Relaxed structures from a DFT study of Hf on W's site beside O on Se's site in free-standing monolayer 2H-WSe2

They can include metastable forms and reference structures, such as a clean host or a free molecule. Learned potentials proposed many of the starting structures, and made any amorphous part.

A slab (HfOSe71W35, charge +2), relaxed in r2SCAN+rVV10:
108
Lattice="19.7951 0 0 -9.8975 17.143 0 0 0 19" pbc="T T F"
Se 0.004 2.004 7.668
Se 3.285 1.899 7.93
Se 16.487 1.922 7.92
Se -1.682 4.799 7.896
Se 1.674 4.832 7.87
Se -3.311 7.636 7.947
Se -0.001 7.656 7.925
Se 6.596 1.914 7.976
Se 9.903 1.913 7.982
Se 13.19 1.91 7.971
Se 4.965 4.765 7.956
Se 8.25 4.761 7.985
Se 11.54 4.767 7.98
Se 14.833 4.771 7.959
Se 3.307 7.633 7.954
Se 6.602 7.622 7.973
Se 9.9 7.618 7.991
Se 13.189 7.616 7.979
Se -4.942 10.465 7.98
Se -1.651 10.483 7.961
Se 1.648 10.491 7.957
Se 4.947 10.468 7.977
Se 8.25 10.47 7.987
Se 11.542 10.475 7.989
Se -6.555 13.289 7.964
Se -3.285 13.33 7.978
Se 0.004 13.337 7.97
Se 3.283 13.329 7.971
Se 6.555 13.298 7.964
Se 9.905 13.353 7.999
Se -8.173 16.144 7.987
Se 8.182 16.133 7.955
Se -4.888 16.173 7.951
Se -1.635 16.192 7.976
Se 1.636 16.195 7.969
Se 4.914 16.189 7.965
W -1.571 2.862 9.497
W 1.562 2.93 9.481
W 6.613 0.007 9.639
W 9.899 0.006 9.647
W 13.177 0.001 9.636
W 16.472 0.024 9.605
Hf -0.035 0.175 9.623
W 4.901 2.855 9.617
W 8.246 2.853 9.649
W 11.555 2.868 9.649
W 14.864 2.861 9.619
W -3.296 5.732 9.605
W -0.002 5.724 9.557
W 3.297 5.707 9.601
W 6.594 5.723 9.641
W 13.197 5.711 9.644
W -1.651 8.568 9.615
W 1.647 8.582 9.615
W 4.945 8.562 9.639
W 14.849 8.559 9.641
W -3.287 11.424 9.642
W -0.002 11.428 9.634
W 3.29 11.423 9.639
W 6.594 11.418 9.648
W -8.161 14.239 9.646
W 8.175 14.24 9.641
W -4.939 14.283 9.643
W -1.636 14.284 9.643
W 1.645 14.293 9.641
W 4.929 14.279 9.638
W -6.516 17.119 9.617
W 9.895 5.712 9.655
W 8.242 8.565 9.654
W 11.554 8.573 9.655
W -6.59 11.411 9.652
W 9.893 11.44 9.656
O 0.034 2.036 10.503
Se 3.168 1.92 11.224
Se 16.598 1.94 11.243
Se -1.613 4.72 11.221
Se 1.608 4.742 11.232
Se 6.565 1.918 11.298
Se 9.903 1.911 11.317
Se 13.221 1.91 11.302
Se 4.924 4.758 11.287
Se 8.237 4.759 11.315
Se 11.552 4.765 11.321
Se 14.873 4.761 11.288
Se -3.283 7.608 11.297
Se 0.001 7.6 11.264
Se 3.28 7.602 11.285
Se 6.586 7.616 11.319
Se 9.899 7.617 11.321
Se 13.204 7.61 11.318
Se -4.93 10.458 11.312
Se -1.642 10.46 11.301
Se 1.641 10.468 11.302
Se 4.936 10.463 11.309
Se 8.244 10.472 11.32
Se 11.546 10.476 11.322
Se -6.551 13.298 11.332
Se -3.284 13.329 11.309
Se 0.006 13.328 11.31
Se 3.285 13.329 11.309
Se 6.551 13.309 11.323
Se 9.901 13.363 11.296
Se -8.18 16.183 11.272
Se -4.906 16.19 11.315
Se -1.641 16.192 11.312
Se 1.645 16.195 11.315
Se 4.936 16.207 11.289
Se 8.186 16.17 11.283

A slab (HfOSe71W35, charge +2, net moment 2 μB), relaxed in r2SCAN+rVV10:
108
Lattice="19.7951 0 0 -9.8975 17.143 0 0 0 19" pbc="T T F"
Se -0.001 2.004 7.67
Se 3.295 1.912 7.926
Se 16.501 1.912 7.927
Se -1.677 4.819 7.874
Se 1.677 4.818 7.874
Se 0 7.655 7.927
Se 6.6 1.913 7.973
Se 9.898 1.914 7.98
Se 13.195 1.913 7.973
Se 4.964 4.768 7.957
Se 8.253 4.764 7.983
Se 11.543 4.764 7.983
Se 14.831 4.768 7.957
Se -3.31 7.634 7.95
Se 3.31 7.634 7.95
Se 6.604 7.62 7.973
Se 9.898 7.619 7.99
Se 13.191 7.62 7.973
Se -4.945 10.469 7.978
Se -1.649 10.488 7.957
Se 1.649 10.488 7.957
Se 4.945 10.469 7.978
Se 8.252 10.473 7.988
Se 11.543 10.473 7.988
Se -6.557 13.296 7.962
Se -3.286 13.331 7.976
Se 0 13.338 7.969
Se 3.286 13.331 7.976
Se 6.558 13.297 7.962
Se 9.898 13.356 8
Se -8.18 16.143 7.973
Se 8.18 16.143 7.973
Se -4.9 16.182 7.954
Se -1.636 16.195 7.973
Se 1.636 16.195 7.974
Se 4.901 16.182 7.954
W -1.57 2.912 9.487
W 1.571 2.911 9.488
W 6.613 0.006 9.638
W 9.898 0.009 9.647
W 13.184 0.005 9.638
Hf 0 0.18 9.631
W 4.917 2.86 9.618
W 8.243 2.859 9.648
W 11.552 2.859 9.648
W 14.878 2.86 9.618
W -3.292 5.715 9.602
W 0 5.717 9.556
W 3.292 5.715 9.602
W 6.596 5.72 9.641
W 13.199 5.72 9.641
W -1.651 8.578 9.614
W 1.651 8.578 9.614
W 4.948 8.561 9.639
W 14.847 8.561 9.639
W -6.594 11.418 9.649
W -3.288 11.423 9.639
W 0 11.429 9.633
W 3.288 11.423 9.639
W 6.594 11.418 9.649
W -8.166 14.239 9.645
W 8.167 14.238 9.645
W -4.939 14.286 9.64
W -1.64 14.289 9.642
W 1.64 14.289 9.642
W 4.939 14.286 9.64
W -6.54 17.139 9.611
W 6.54 17.138 9.612
W 9.898 5.714 9.654
W 8.24 8.569 9.653
W 11.555 8.569 9.653
W 9.898 11.442 9.655
O -0.001 2.04 10.506
Se 3.18 1.931 11.23
Se 16.616 1.931 11.229
Se -1.609 4.735 11.232
Se 1.609 4.734 11.232
Se 6.568 1.915 11.3
Se 9.898 1.912 11.318
Se 13.227 1.915 11.3
Se 4.923 4.76 11.287
Se 8.24 4.762 11.316
Se 11.555 4.762 11.316
Se 14.872 4.76 11.287
Se -3.282 7.605 11.288
Se 0 7.599 11.259
Se 3.282 7.605 11.288
Se 6.588 7.613 11.319
Se 9.898 7.619 11.32
Se 13.207 7.613 11.319
Se -4.934 10.462 11.309
Se -1.641 10.465 11.301
Se 1.641 10.465 11.301
Se 4.934 10.462 11.309
Se 8.247 10.474 11.319
Se 11.548 10.474 11.32
Se -6.552 13.305 11.329
Se -3.286 13.33 11.307
Se 0 13.328 11.31
Se 3.287 13.33 11.307
Se 6.553 13.305 11.33
Se 9.898 13.365 11.297
Se -8.182 16.178 11.283
Se -4.92 16.2 11.306
Se -1.643 16.195 11.312
Se 1.644 16.195 11.312
Se 4.921 16.199 11.307
Se 8.183 16.179 11.282

A slab (HfOSe71W35, net moment 2 μB), relaxed in r2SCAN+rVV10:
108
Lattice="19.7951 0 0 -9.8975 17.143 0 0 0 19" pbc="T T F"
Se 0.001 1.999 7.673
Se 3.287 1.907 7.941
Se 16.49 1.923 7.92
Se -1.677 4.794 7.903
Se 1.672 4.82 7.882
Se -0.004 7.651 7.937
Se 8.192 16.138 7.931
Se -4.903 16.176 7.95
Se 6.596 1.911 7.977
Se 9.899 1.912 7.987
Se 13.196 1.912 7.976
Se 4.959 4.767 7.96
Se 8.25 4.763 7.99
Se 11.543 4.765 7.987
Se 14.835 4.77 7.966
Se -3.308 7.63 7.959
Se 3.305 7.631 7.963
Se 6.601 7.62 7.983
Se 9.898 7.618 7.995
Se 13.193 7.619 7.986
Se -4.945 10.468 7.984
Se -1.65 10.485 7.97
Se 1.649 10.487 7.967
Se 4.945 10.471 7.982
Se 8.248 10.47 7.989
Se 11.546 10.472 7.993
Se -6.568 13.302 7.967
Se -3.29 13.33 7.983
Se 0.002 13.337 7.976
Se 3.29 13.333 7.977
Se 6.569 13.303 7.966
Se 9.9 13.337 7.998
Se -8.185 16.146 7.957
Se -1.637 16.194 7.979
Se 1.642 16.194 7.974
Se 4.925 16.191 7.964
W -1.576 2.857 9.502
W 1.549 2.914 9.494
W 6.604 0.001 9.639
W 9.901 0.005 9.648
W 13.186 0.002 9.636
W 16.482 0.026 9.6
Hf -0.029 0.157 9.6
W 4.918 2.864 9.62
W 14.872 2.862 9.622
W -3.293 5.721 9.613
W 0.002 5.72 9.567
W 3.292 5.709 9.61
W 6.59 5.715 9.646
W 13.198 5.713 9.648
W -4.943 8.563 9.646
W -1.651 8.571 9.623
W 1.645 8.576 9.622
W 4.944 8.566 9.644
W -3.293 11.424 9.645
W 0 11.43 9.638
W 3.292 11.427 9.643
W -8.187 14.244 9.642
W -4.944 14.288 9.642
W -1.641 14.288 9.645
W 1.646 14.291 9.643
W 4.942 14.283 9.638
W 8.191 14.254 9.637
W -6.534 17.121 9.611
W 8.242 2.856 9.65
W 11.554 2.862 9.651
W 9.897 5.713 9.658
W 8.243 8.568 9.657
W 11.551 8.569 9.658
W -6.588 11.42 9.653
W 6.592 11.42 9.65
W 9.894 11.426 9.655
O 0.022 2.026 10.523
Se 3.176 1.92 11.219
Se 16.602 1.933 11.244
Se -1.61 4.711 11.231
Se 1.607 4.731 11.244
Se 6.565 1.912 11.299
Se 9.899 1.909 11.315
Se 13.227 1.91 11.3
Se 4.921 4.756 11.294
Se 8.238 4.759 11.315
Se 11.554 4.761 11.319
Se 14.871 4.758 11.292
Se -3.282 7.604 11.299
Se -0.002 7.596 11.27
Se 3.281 7.603 11.29
Se 6.587 7.614 11.317
Se 9.897 7.617 11.322
Se 13.206 7.613 11.318
Se -4.936 10.464 11.314
Se -1.643 10.466 11.303
Se 1.644 10.468 11.302
Se 4.936 10.467 11.311
Se 8.243 10.474 11.321
Se 11.548 10.476 11.32
Se -6.568 13.317 11.327
Se -3.291 13.333 11.307
Se 0.003 13.331 11.309
Se 3.294 13.336 11.307
Se 6.569 13.32 11.32
Se 9.897 13.353 11.293
Se -8.202 16.196 11.287
Se -4.927 16.195 11.311
Se -1.645 16.195 11.31
Se 1.652 16.195 11.312
Se 4.953 16.21 11.286
Se 8.205 16.186 11.296

A slab (HfOSe71W35), relaxed in r2SCAN+rVV10:
108
Lattice="19.7951 0 0 -9.8975 17.143 0 0 0 19" pbc="T T F"
Se 0 1.999 7.669
Se 3.301 1.918 7.935
Se 16.494 1.918 7.936
Se -1.676 4.803 7.904
Se 1.676 4.803 7.904
Se 0 7.651 7.939
Se 6.601 1.911 7.988
Se 9.897 1.913 8
Se 13.194 1.911 7.988
Se 4.963 4.768 7.973
Se 8.252 4.764 7.996
Se 11.543 4.764 7.996
Se 14.832 4.768 7.973
Se -3.307 7.631 7.965
Se 3.307 7.631 7.965
Se 6.603 7.62 7.991
Se 9.897 7.619 8.003
Se 13.192 7.62 7.991
Se -4.942 10.467 7.99
Se -1.649 10.486 7.975
Se 1.649 10.486 7.975
Se 4.941 10.467 7.99
Se 8.25 10.476 8
Se 11.545 10.476 8
Se -6.554 13.296 7.978
Se -3.282 13.331 7.987
Se 0 13.337 7.986
Se 3.282 13.33 7.987
Se 6.553 13.296 7.978
Se 9.897 13.357 8.011
Se -8.172 16.14 7.974
Se 8.171 16.139 7.973
Se -4.902 16.184 7.974
Se -1.635 16.194 7.986
Se 1.635 16.194 7.986
Se 4.902 16.184 7.974
W -1.573 2.878 9.506
W 1.573 2.878 9.506
W 3.34 0.01 9.616
W 6.619 0.002 9.65
W 13.176 0.002 9.65
W 16.454 0.01 9.616
Hf -0.001 0.182 9.614
W 4.92 2.862 9.631
W 14.875 2.862 9.631
W -3.295 5.719 9.617
W 0 5.723 9.571
W 3.295 5.719 9.617
W -1.648 8.572 9.627
W 1.648 8.572 9.627
W 0 11.427 9.646
W 8.169 14.25 9.65
W 9.897 0.002 9.66
W 8.241 2.862 9.661
W 11.554 2.862 9.661
W 6.597 5.716 9.654
W 9.897 5.714 9.666
W 13.198 5.716 9.654
W -4.943 8.563 9.651
W 4.943 8.563 9.651
W 8.244 8.573 9.664
W 11.551 8.573 9.664
W -6.588 11.414 9.66
W -3.29 11.426 9.652
W 3.289 11.426 9.651
W 6.587 11.414 9.66
W 9.897 11.442 9.663
W -8.17 14.25 9.65
W -4.929 14.28 9.65
W -1.642 14.29 9.655
W 1.642 14.29 9.655
W 4.929 14.28 9.65
O 0 2.024 10.517
Se 3.187 1.934 11.248
Se 16.608 1.933 11.247
Se -1.61 4.724 11.235
Se 1.61 4.724 11.235
Se 6.569 1.913 11.31
Se 9.897 1.911 11.324
Se 13.226 1.913 11.31
Se 4.924 4.76 11.299
Se 8.24 4.763 11.328
Se 11.555 4.763 11.328
Se 14.871 4.76 11.299
Se -3.281 7.604 11.301
Se 0 7.597 11.275
Se 3.28 7.604 11.301
Se 6.589 7.615 11.324
Se 9.897 7.62 11.329
Se 13.206 7.615 11.324
Se -4.933 10.462 11.32
Se -1.642 10.463 11.309
Se 1.642 10.463 11.309
Se 4.932 10.462 11.32
Se 8.246 10.479 11.327
Se 11.548 10.479 11.327
Se -6.554 13.307 11.331
Se -3.285 13.33 11.319
Se 0 13.328 11.318
Se 3.285 13.33 11.319
Se 6.553 13.307 11.331
Se 9.897 13.368 11.3
Se -8.186 16.182 11.276
Se -4.928 16.203 11.305
Se -1.644 16.193 11.325
Se 1.644 16.193 11.325
Se 4.927 16.203 11.305
Se 8.185 16.182 11.276

A slab (HfOSe71W35, charge +1, net moment 1 μB), relaxed in r2SCAN+rVV10:
108
Lattice="19.7951 0 0 -9.8975 17.143 0 0 0 19" pbc="T T F"
Se -0.003 2.011 7.674
Se 3.291 1.91 7.937
Se 16.501 1.908 7.935
Se -1.678 4.821 7.883
Se 1.677 4.82 7.885
Se -0.001 7.655 7.934
Se 6.599 1.911 7.978
Se 9.896 1.913 7.985
Se 13.196 1.914 7.979
Se 4.961 4.767 7.961
Se 8.252 4.764 7.988
Se 11.544 4.763 7.989
Se 14.833 4.769 7.962
Se -3.309 7.633 7.96
Se 3.31 7.635 7.959
Se 6.604 7.619 7.982
Se 9.897 7.618 7.994
Se 13.192 7.621 7.984
Se -4.946 10.469 7.983
Se -1.649 10.488 7.967
Se 1.65 10.487 7.966
Se 4.945 10.469 7.981
Se 8.25 10.471 7.993
Se 11.547 10.47 7.992
Se -6.567 13.302 7.973
Se -3.287 13.329 7.981
Se -0.001 13.337 7.975
Se 3.289 13.331 7.982
Se 6.567 13.3 7.97
Se 9.894 13.338 7.998
Se -8.182 16.145 7.964
Se 8.177 16.143 7.958
Se -4.902 16.178 7.958
Se -1.636 16.194 7.979
Se 1.638 16.194 7.979
Se 4.901 16.179 7.954
W -1.56 2.91 9.493
W 1.56 2.909 9.496
W 6.609 0.003 9.641
W 9.899 0.009 9.65
W 13.187 0.004 9.64
Hf -0.01 0.152 9.614
W 4.918 2.86 9.622
W 14.879 2.862 9.622
W -3.295 5.715 9.611
W -0.001 5.72 9.563
W 3.296 5.717 9.609
W 6.593 5.715 9.646
W 13.201 5.717 9.647
W -4.945 8.565 9.646
W -1.65 8.577 9.622
W 1.648 8.575 9.621
W 4.948 8.565 9.644
W -3.292 11.423 9.645
W 0.002 11.43 9.639
W 3.292 11.423 9.644
W -8.194 14.248 9.646
W 8.19 14.243 9.644
W -4.936 14.284 9.644
W -1.642 14.288 9.646
W 1.64 14.288 9.646
W 4.942 14.287 9.643
W -6.542 17.133 9.614
W 6.536 17.133 9.612
W 8.243 2.859 9.652
W 11.549 2.857 9.652
W 9.898 5.714 9.658
W 8.243 8.567 9.658
W 11.55 8.568 9.658
W -6.59 11.417 9.654
W 6.588 11.417 9.653
W 9.901 11.43 9.658
O 0.002 2.031 10.506
Se 3.18 1.926 11.23
Se 16.615 1.923 11.228
Se -1.609 4.732 11.239
Se 1.61 4.734 11.237
Se 6.568 1.913 11.302
Se 9.896 1.91 11.32
Se 13.227 1.915 11.301
Se 4.922 4.758 11.293
Se 8.24 4.762 11.318
Se 11.555 4.76 11.319
Se 14.872 4.758 11.294
Se -3.282 7.604 11.295
Se -0.001 7.599 11.268
Se 3.283 7.606 11.293
Se 6.589 7.612 11.32
Se 9.896 7.617 11.324
Se 13.206 7.614 11.32
Se -4.936 10.464 11.316
Se -1.642 10.467 11.305
Se 1.644 10.465 11.304
Se 4.935 10.463 11.315
Se 8.246 10.474 11.321
Se 11.551 10.473 11.324
Se -6.566 13.314 11.325
Se -3.288 13.33 11.311
Se -0.001 13.329 11.313
Se 3.29 13.332 11.308
Se 6.565 13.312 11.326
Se 9.894 13.351 11.303
Se -8.192 16.188 11.287
Se -4.924 16.197 11.308
Se -1.644 16.195 11.313
Se 1.646 16.194 11.313
Se 4.923 16.197 11.31
Se 8.187 16.186 11.291

A slab (HfOSe71W35, charge +1, net moment 3 μB), relaxed in r2SCAN+rVV10:
108
Lattice="19.7951 0 0 -9.8975 17.143 0 0 0 19" pbc="T T F"
Se 0 2.005 7.677
Se 3.289 1.911 7.932
Se 16.506 1.911 7.935
Se -1.676 4.819 7.879
Se 1.676 4.82 7.877
Se 0 7.653 7.933
Se -4.908 16.18 7.945
Se 4.909 16.181 7.949
Se 6.598 1.913 7.969
Se 9.899 1.912 7.976
Se 13.199 1.913 7.972
Se 4.96 4.768 7.954
Se 8.251 4.764 7.98
Se 11.546 4.763 7.981
Se 14.836 4.768 7.958
Se -3.308 7.632 7.956
Se 3.308 7.633 7.954
Se 6.603 7.62 7.973
Se 9.898 7.618 7.985
Se 13.193 7.62 7.975
Se -4.946 10.47 7.976
Se -1.65 10.488 7.96
Se 1.65 10.488 7.96
Se 4.947 10.471 7.976
Se 8.249 10.471 7.984
Se 11.547 10.471 7.984
Se -6.572 13.305 7.962
Se -3.291 13.332 7.975
Se 0.001 13.337 7.967
Se 3.292 13.333 7.976
Se 6.572 13.305 7.963
Se 9.897 13.337 7.993
Se -8.188 16.146 7.95
Se 8.187 16.147 7.951
Se -1.639 16.195 7.972
Se 1.641 16.195 7.973
W -1.559 2.914 9.494
W 1.559 2.915 9.492
W 6.603 0.004 9.632
W 9.898 0.009 9.642
W 13.192 0.004 9.634
Hf 0 0.15 9.611
W 4.919 2.862 9.615
W 8.245 2.857 9.643
W 11.551 2.857 9.644
W 14.877 2.862 9.619
W -3.292 5.713 9.607
W 0 5.715 9.561
W 3.293 5.713 9.604
W 6.593 5.717 9.638
W 9.898 5.714 9.649
W 13.203 5.717 9.64
W -4.947 8.565 9.639
W -1.649 8.578 9.617
W 1.65 8.577 9.616
W 4.948 8.565 9.638
W 8.244 8.568 9.649
W -6.591 11.422 9.646
W -3.293 11.424 9.638
W 0 11.43 9.632
W 3.293 11.424 9.638
W 6.591 11.421 9.647
W -8.194 14.246 9.639
W 8.193 14.246 9.64
W -4.946 14.289 9.636
W -1.641 14.289 9.638
W 1.641 14.289 9.639
W 4.946 14.289 9.638
W -6.54 17.13 9.606
W 6.542 17.132 9.61
W 11.552 8.568 9.65
W 9.898 11.425 9.65
O 0 2.033 10.515
Se 3.18 1.924 11.221
Se 16.616 1.925 11.225
Se -1.608 4.732 11.242
Se 1.61 4.732 11.24
Se 6.569 1.914 11.294
Se 9.897 1.91 11.312
Se 13.226 1.914 11.297
Se 4.924 4.758 11.286
Se 8.24 4.761 11.309
Se 11.555 4.761 11.31
Se 14.871 4.759 11.289
Se -3.283 7.606 11.289
Se 0.001 7.599 11.262
Se 3.284 7.605 11.287
Se 6.59 7.613 11.312
Se 9.897 7.616 11.315
Se 13.205 7.614 11.314
Se -4.937 10.466 11.308
Se -1.643 10.469 11.299
Se 1.644 10.468 11.299
Se 4.937 10.465 11.307
Se 8.245 10.472 11.315
Se 11.55 10.473 11.315
Se -6.569 13.317 11.322
Se -3.292 13.334 11.301
Se 0 13.331 11.306
Se 3.292 13.333 11.302
Se 6.569 13.316 11.323
Se 9.898 13.348 11.295
Se -8.195 16.191 11.294
Se -4.929 16.198 11.304
Se -1.647 16.196 11.304
Se 1.647 16.196 11.305
Se 4.929 16.197 11.306
Se 8.197 16.19 11.296

A slab (HfOSe71W35, charge +1, net moment 1 μB), relaxed in HSE06:
108
Lattice="19.7233 0 0 -9.8616 17.0809 0 0 0 19" pbc="T T F"
Se -0.003 2.016 7.68
Se 3.28 1.902 7.939
Se 16.442 1.9 7.939
Se -1.673 4.813 7.873
Se 1.672 4.811 7.876
Se -0.001 7.632 7.93
Se 4.878 16.117 7.945
Se 6.576 1.905 7.973
Se 9.86 1.907 7.979
Se 13.147 1.907 7.974
Se 8.222 4.748 7.983
Se 11.501 4.747 7.984
Se 4.944 4.752 7.955
Se 14.779 4.754 7.955
Se -3.298 7.609 7.956
Se 3.299 7.61 7.954
Se 6.58 7.592 7.977
Se 9.861 7.591 7.989
Se 13.143 7.594 7.978
Se -4.928 10.433 7.978
Se 4.928 10.431 7.976
Se 8.22 10.432 7.989
Se 11.506 10.432 7.987
Se -1.644 10.452 7.962
Se 1.644 10.451 7.961
Se -6.542 13.252 7.966
Se -3.276 13.282 7.977
Se -0.001 13.29 7.97
Se 3.276 13.283 7.978
Se 6.54 13.251 7.962
Se 9.858 13.288 7.999
Se -8.148 16.085 7.964
Se -4.881 16.118 7.952
Se -1.63 16.136 7.975
Se 1.63 16.137 7.974
Se 8.141 16.082 7.959
W -1.556 2.922 9.487
W 1.559 2.918 9.491
W 6.586 0.003 9.633
W 9.862 0.01 9.642
W 13.14 0.002 9.632
Hf -0.01 0.151 9.619
W 8.214 2.849 9.643
W 11.507 2.848 9.643
W 4.903 2.854 9.615
W 14.82 2.857 9.614
W -3.283 5.695 9.602
W -0.002 5.703 9.556
W 3.284 5.698 9.601
W 6.569 5.695 9.637
W 9.862 5.694 9.649
W 13.155 5.696 9.638
W -4.929 8.535 9.637
W -1.644 8.548 9.613
W 1.644 8.547 9.612
W 4.93 8.535 9.636
W 8.213 8.536 9.65
W -6.566 11.377 9.647
W -3.281 11.383 9.637
W 0.001 11.39 9.63
W 3.281 11.381 9.636
W 6.563 11.378 9.646
W -8.156 14.189 9.641
W -4.921 14.233 9.637
W -1.636 14.237 9.639
W 1.633 14.238 9.638
W 4.925 14.236 9.636
W 8.151 14.181 9.639
W -6.504 17.065 9.61
W 6.494 17.062 9.608
W 11.508 8.537 9.65
W 9.865 11.383 9.651
O 0.002 2.035 10.497
Se 3.173 1.921 11.215
Se 16.55 1.917 11.211
Se -1.605 4.726 11.234
Se 1.606 4.728 11.232
Se 6.546 1.908 11.291
Se 9.86 1.905 11.308
Se 13.177 1.909 11.289
Se 4.906 4.744 11.282
Se 8.21 4.745 11.306
Se 11.513 4.745 11.306
Se 14.817 4.744 11.283
Se -3.271 7.579 11.281
Se 0 7.576 11.255
Se 3.272 7.581 11.281
Se 6.565 7.585 11.307
Se 9.861 7.589 11.313
Se 13.158 7.586 11.308
Se -4.918 10.426 11.304
Se -1.636 10.43 11.293
Se 1.637 10.429 11.292
Se 4.917 10.425 11.303
Se 8.215 10.434 11.31
Se 11.51 10.434 11.314
Se -6.539 13.263 11.319
Se -3.276 13.282 11.299
Se 0 13.282 11.302
Se 3.277 13.283 11.296
Se 6.536 13.261 11.32
Se 9.858 13.299 11.29
Se -8.151 16.123 11.286
Se -4.899 16.135 11.302
Se -1.638 16.137 11.302
Se 1.638 16.137 11.301
Se 4.898 16.134 11.306
Se 8.144 16.119 11.288

A slab (HfOSe71W35, charge +1, net moment 3 μB), relaxed in HSE06:
108
Lattice="19.7233 0 0 -9.8616 17.0809 0 0 0 19" pbc="T T F"
Se -0.001 2.014 7.681
Se 3.279 1.901 7.936
Se 16.445 1.902 7.939
Se -1.671 4.811 7.87
Se 1.671 4.811 7.868
Se 0 7.63 7.931
Se -4.883 16.117 7.94
Se 4.884 16.118 7.943
Se 6.576 1.905 7.968
Se 9.863 1.905 7.975
Se 13.148 1.906 7.971
Se 8.222 4.746 7.98
Se 11.503 4.746 7.981
Se 4.944 4.752 7.951
Se 14.78 4.752 7.954
Se -3.298 7.607 7.955
Se 3.298 7.607 7.953
Se 6.58 7.592 7.973
Se 9.862 7.589 7.985
Se 13.144 7.592 7.975
Se -4.929 10.432 7.975
Se 4.929 10.432 7.975
Se 8.218 10.431 7.983
Se 11.505 10.431 7.983
Se -1.644 10.451 7.959
Se 1.644 10.451 7.959
Se -6.544 13.253 7.956
Se -3.278 13.282 7.975
Se 0 13.289 7.967
Se 3.278 13.283 7.976
Se 6.544 13.254 7.958
Se 9.861 13.285 7.995
Se -8.15 16.085 7.951
Se -1.631 16.136 7.971
Se 1.633 16.136 7.973
Se 8.148 16.085 7.953
W -1.557 2.926 9.489
W 1.558 2.925 9.486
W 6.58 0.002 9.627
W 9.862 0.01 9.638
W 13.144 0.002 9.63
Hf 0 0.15 9.615
W 8.216 2.847 9.639
W 11.508 2.847 9.64
W 4.906 2.856 9.609
W 14.818 2.856 9.613
W -3.28 5.692 9.601
W 0 5.697 9.555
W 3.281 5.692 9.598
W 6.569 5.695 9.633
W 9.862 5.693 9.646
W 13.155 5.696 9.636
W -1.645 8.548 9.612
W 1.644 8.547 9.611
W 4.931 8.534 9.633
W 8.213 8.536 9.646
W 11.51 8.536 9.646
W 14.792 8.534 9.635
W -6.567 11.38 9.642
W -3.281 11.381 9.634
W 0 11.389 9.628
W 3.281 11.381 9.634
W 6.566 11.38 9.642
W 9.862 11.379 9.646
W -8.154 14.184 9.635
W -4.928 14.237 9.631
W -1.635 14.237 9.634
W 1.635 14.237 9.635
W 4.928 14.237 9.633
W 8.153 14.184 9.636
W -6.5 17.059 9.603
W 6.501 17.06 9.607
O 0.002 2.036 10.503
Se 3.173 1.917 11.206
Se 16.552 1.918 11.21
Se -1.604 4.725 11.237
Se 1.606 4.724 11.235
Se 6.546 1.907 11.285
Se 9.861 1.903 11.305
Se 13.177 1.907 11.289
Se 4.907 4.742 11.279
Se 8.21 4.744 11.301
Se 11.513 4.744 11.303
Se 14.817 4.743 11.282
Se -3.273 7.579 11.279
Se 0 7.574 11.253
Se 3.273 7.578 11.277
Se 6.566 7.585 11.304
Se 9.861 7.588 11.309
Se 13.157 7.586 11.306
Se -4.92 10.427 11.3
Se -1.638 10.43 11.291
Se 1.637 10.43 11.291
Se 4.919 10.426 11.3
Se 8.214 10.433 11.308
Se 11.509 10.433 11.308
Se -6.541 13.265 11.317
Se -3.28 13.284 11.292
Se 0 13.282 11.299
Se 3.279 13.283 11.293
Se 6.541 13.264 11.319
Se 9.862 13.297 11.283
Se -8.154 16.122 11.29
Se -4.903 16.135 11.301
Se -1.64 16.137 11.296
Se 1.639 16.137 11.298
Se 4.903 16.135 11.304
Se 8.154 16.122 11.291
